Al2Cr3MnB4 in Cm by DFT (PBEsol) → average distance between Mn and its 6 nearest neighbours 2.147 angstrom, average distance between Cr and its 6 nearest neighbours 2.148 angstrom